We ran r²SCAN on a Cd$_3$S$_2$Se(010) slab in Imm2 (6.3 Å thick film) and found that its mean distance to the nearest neighbour is 2.509 Å, its distance between the film's outermost nuclei is 4.488 Å and its shortest distance between two atoms is 2.470 Å.

We ran PBEsol on an intermetallic RhCo(010) slab in Amm2 (5.5 Å thick film) and found that its net magnetic moment is 1.2 μB/atom.

We ran PBE on the (11-20) surface of ZnFeTe2 in P-3m1 (6.3 Å film) (remark: doubtful) and found that its work function is 4.5 eV.

When a 2D sheet of CdI2-type hafnium disulphide (1L nanosheet) is calculated with LDA, the calculated band gap is 1.0 eV. Experiment gives HfS2 (P-3m1) a band gap of 1.96 eV (n-type).